Compound	Space group	Case	Method	Result
tetragonal lead monoxide	-	Lu-for-Pb substitution, sublattice concentration 1/16	r2SCAN+rVV10	unit-cell edge length a 3.985 Å; unit cell dimension c 4.969 Å; mean dopant–neighbour distance over the 4 closest atoms 2.145 Å; atomic volume change ΔΩ/Ω_0 -0.490 %
AgCu₈Pt₃	Pmmm, No. 47	-	r2SCAN	unit-cell edge length a 3.641 Å; unit cell dimension b 3.777 Å; unit cell dimension c 11.31 Å
HfO₈Si₂Ti	Immm, No. 71	-	r2SCAN	unit-cell edge length a 5.736 Å; unit cell dimension b 6.268 Å; unit cell dimension c 6.424 Å
Ge₃La₂Pt	Pmm2, No. 25	Ba-for-La substitution (next to 10 Ge and 2 Pt), sublattice concentration 1/8	r2SCAN	unit-cell edge length a 4.370 Å; unit cell dimension b 4.420 Å; unit cell dimension c 7.374 Å; mean dopant–neighbour distance over the 12 closest atoms 3.380 Å; atomic volume change ΔΩ/Ω_0 1.895 %
Bi₂CaSc	R-3m, No. 166	-	r2SCAN	unit-cell edge length a 4.365 Å; unit cell dimension c 22.18 Å
PbMn2I6	C2/m	-	r2SCAN+D3(BJ)	unit-cell edge length a 18.36 Å; unit cell dimension b 4.240 Å; unit cell dimension c 8.775 Å
K4NaAt5	R-3m	-	HSE06	unit-cell edge length a 5.076 Å; unit cell dimension c 62.66 Å
Ni₉Sc₂V	P4/mmm, No. 123	Cr-for-vanadium substitution, sublattice concentration 1/4	r2SCAN	unit-cell edge length a 3.614 Å; unit cell dimension c 10.85 Å; mean dopant–neighbour distance over the 12 closest atoms 2.465 Å; atomic volume change ΔΩ/Ω_0 -0.181 %